{"formula": "amorphous SiO₂ with 4.1 OH per nm², carrying the product of O-H* + MoOF₄ → O-MoOF₃* + HF", "case": "reaction MoOF3* + H2 → MoHOF2* + HF, cell footprint 1.45 nm², gas pressure set to 10 Pa", "xc": "transition-state theory on HSE06-D3(BJ)//r2SCAN+rVV10", "remark": "not checked against measurements; one patch of a glass that a learned potential made; the slab has a lower form", "Arrhenius Ea of the reaction from the adsorbed state at 250 °C [eV]": 1.78, "log10(k/s⁻¹) from the adsorbed state at 250 °C": -7.5, "log10 of the rate constant of the reverse reaction in s⁻¹ at 250 °C": 8.0, "log10 of the probability of reaction per gas-surface collision at 250 °C": -19.4}
{"formula": "polar o-ZrO₂ with 18.8% of the cations replaced by Fe and 4.69% of the O sites left vacant as compensation", "case": "0 GPa, Zr₂₆Fe₆O₆₁ quasirandom supercell, single configuration, single domain, 1-axis on the long axis, 3-axis on the polarization vector as defined from cubic fluorite", "xc": "HSE06", "remark": "not checked against measurements", "piezoelectric coefficient e33 [C/m²]": -2.25, "piezoelectric coefficient e31 [C/m²]": -2.51, "piezoelectric coefficient e32 [C/m²]": -2.08, "piezoelectric coefficient e15 [C/m²]": -0.41, "piezoelectric coefficient e24 [C/m²]": 0.45}
{"formula": "Ru (ruthenium)", "sg": "No. 194", "case": "(30-32) face, unreconstructed stepped surface, (10-11) terraces with closely spaced top two planes, PBEsol minimum-energy edge termination with 8-fold coordinated Ru as its least coordinated atom", "xc": "r2SCAN+rVV10 on rescaled PBEsol geometries", "remark": "not checked against measurements", "work function φ [eV]": 4.98, "measured": "Ru (hcp, P63/mmc): work function = 4.68 eV (polycrystal)"}
{"formula": "zinc-blende indium phosphide", "sg": "No. 216", "case": "Cl_P center, defects of charge +2, ignoring scattering from mobile carriers", "xc": "HSE06 (partly with r2SCAN force constants) + T-matrix and Boltzmann transport", "remark": "the same calculation in r2SCAN missed its lab check on dopants that give free carriers; the defect's scattering is probably a little low", "κ_lat(300 K) at a defect concentration of 1×10¹⁷ cm⁻³ [W/m-K]": 70.6, "lattice component of the thermal conductivity at room temperature with 1 × 10¹⁸ defects per cm³ [W/m-K]": 63.4, "lattice thermal conductivity at room temperature for a defect concentration of 1 × 10¹⁹ cm⁻³ [W/m-K]": 42.0, "phononic thermal conductivity at room temperature with 1 × 10²⁰ defects per cubic centimeter [W/m-K]": 20.6, "phonon thermal conductivity at room temperature and a defect density of 1 × 10²¹ cm⁻³ [W/m-K]": 9.12}